Calculated properties

compound, system, theory, remark, result
germanium, "interstitial Zn (Zn(i)), spin state with total moment 0 μB for defect charge +2 and 1 μB for defect charge +1", DD-r2SCAN, such values missed their lab check, emission width at 0 K (electron capture at charge +2) 0.04 eV
homonuclear pair of neutral xenon atoms in isolation, "lowest electronic state found, head-on collision, vs. center-of-mass energy", scalar-relativistic Hartree-Fock, the same calculation in r2SCAN missed its lab check on noble gases' repulsion below 80 eV, distance of closest approach (at 1 eV) 3.112 Å; distance of closest approach (at 3 eV) 2.714 Å; distance of closest approach (at 10 eV) 2.259 Å; distance of closest approach (at 30 eV) 1.828 Å; distance of closest approach (at 100 eV) 1.389 Å; distance of closest approach (at 300 eV) 1.054 Å